Calculated properties

PBE predicts that trigonal NiCuAl (No. 156) (+3.6% (101̄0) biaxial strain) has a density of states at the Fermi level of 0.532 states/eV per atom, a mean Fermi velocity of 4.974 10⁵ m/s and a mean in-plane stress, positive in tension of 6.839 GPa.
r2SCAN+SOC predicts that TiTa (Cmmm) has a density of states at the Fermi level of 1.667 states/eV per atom and a mean Fermi velocity of 3.501 10⁵ m/s.
LDA predicts that RuNiAl2 (P4/mmm) has a density of states at the Fermi level of 0.340 states/eV per atom and a mean Fermi velocity of 5.485 10⁵ m/s.
r2SCAN predicts that trigonal Ta₂VC₃ (No. 164) (remark: doubtful) has a density of states at the Fermi level of 0.375 states/eV per atom.